Simulation summary

Calculations on PtCu4Zn4 [I4/mmm] with r2SCAN yield a 11 component of the elastic stiffness tensor in Voigt notation of 228 GPa, a 12 component of the elastic stiffness tensor in Voigt notation of 78.9 GPa, a 13 component of the elastic stiffness tensor in Voigt notation of 136 GPa, a 33 component of the elastic stiffness tensor in Voigt notation of 173 GPa, a 44 component of the elastic stiffness tensor in Voigt notation of 73.7 GPa and a 66 component of the elastic stiffness tensor in Voigt notation of 16.4 GPa.

Calculations on C4H7Al3FN2O12P3 [P-1, no. 2] with r²SCAN+rVV10 yield a 44 component of the elastic stiffness tensor in Voigt notation of 13.1 GPa, a 55 component of the elastic stiffness tensor in Voigt notation of 16.8 GPa, a 66 component of the elastic stiffness tensor in Voigt notation of 18.8 GPa, a 14 component of the elastic stiffness tensor in Voigt notation of 5.2 GPa, a 15 component of the elastic stiffness tensor in Voigt notation of 8.4 GPa and a 16 component of the elastic stiffness tensor in Voigt notation of -7.5 GPa.

With r2SCAN, we obtain for Pt2NiS4 [Fd-3m, no. 227] a 11 component of the elastic stiffness tensor in Voigt notation of 227 GPa, a 12 component of the elastic stiffness tensor in Voigt notation of 86.3 GPa and a 44 component of the elastic stiffness tensor in Voigt notation of 57.5 GPa.

Calculations on MgAg2F4 [Cmmm, no. 65] with r2SCAN yield a 11 component of the elastic stiffness tensor in Voigt notation of 79.0 GPa, a 12 component of the elastic stiffness tensor in Voigt notation of 52.6 GPa, a 13 component of the elastic stiffness tensor in Voigt notation of 44.6 GPa, a 22 component of the elastic stiffness tensor in Voigt notation of 81.4 GPa, a 23 component of the elastic stiffness tensor in Voigt notation of 34.2 GPa and a 33 component of the elastic stiffness tensor in Voigt notation of 95.7 GPa.

Calculations on AlRuCoNb [F-43m, no. 216] with r2SCAN yield a 11 component of the elastic stiffness tensor in Voigt notation of 308 GPa, a 12 component of the elastic stiffness tensor in Voigt notation of 168 GPa and a 44 component of the elastic stiffness tensor in Voigt notation of 123 GPa.

Calculations on Cr3Ti4P6O24 [P-1, no. 2] with r²SCAN+U yield a 24 component of the elastic stiffness tensor in Voigt notation of 11.8 GPa, a 25 component of the elastic stiffness tensor in Voigt notation of -0.1 GPa, a 26 component of the elastic stiffness tensor in Voigt notation of -2.3 GPa, a 34 component of the elastic stiffness tensor in Voigt notation of -5.8 GPa, a 35 component of the elastic stiffness tensor in Voigt notation of -2.4 GPa and a 36 component of the elastic stiffness tensor in Voigt notation of 4.6 GPa.

Calculations on Y4SiSe2S [P2/m, no. 10] with r2SCAN yield a 46 component of the elastic stiffness tensor in Voigt notation of 21.1 GPa.

With r²SCAN+U, we obtain for BaFe2Nb2(PO4)6 [R3] a 11 component of the elastic stiffness tensor in Voigt notation of 103 GPa, a 12 component of the elastic stiffness tensor in Voigt notation of 7.0 GPa, a 13 component of the elastic stiffness tensor in Voigt notation of 47.6 GPa, a 33 component of the elastic stiffness tensor in Voigt notation of 160 GPa, a 44 component of the elastic stiffness tensor in Voigt notation of 64.1 GPa and a 14 component of the elastic stiffness tensor in Voigt notation of -11.2 GPa.